crystal  symmetry  functional  average DOS within approximately ±0.2 eV of the Fermi level [states/eV per atom]
TaNb3PN3  Cm  optB88-vdW  0.059
MoSi2  P4/mmm  r2SCAN+SOC  0.582